Simulation summary

HSE06 hybrid DFT run on ordered NaAuBaTe0.5Se1.5 (#1) (remark: doubtful: it includes the strain energy of another functional's geometry) finished: alloy formation enthalpy from the P2/c parent compounds NaAuBaSe2 and NaAuBaTe2 = 5.840 meV atom⁻¹